DFT results

PBE gives alpha-cristobalite silica (P4_12_12, #92) an E − E(C2221) of -1.02 meV atom⁻¹.